DFT results

Crystal, System, Theory, Remark, Ir-Ir bond length (min) [Å], Upper end of the Ir–Ir bond-length range [Å], Ir(surface)-N(adsorbate) bond distance [Å]
clean Ir(111), "surface Ir atom (bonded to 9 Ir, and to N of the adsorbate; 0.2 Å above the adsorbate-free surface's top heavy atom; one of 2 alike) beside intact adsorbed HfCp(NMe2)3, adsorption density 0.98 nm⁻²", r2SCAN+rVV10, "partly dissociated, with a bond stretched by over 18%", 2.69, 2.82, 2.15